Compound  Symmetry  System  Method  ΔH_f [eV atom⁻¹]
Hg5O4F2  P-1  spin-paired calculation  r2SCAN+D4  -0.7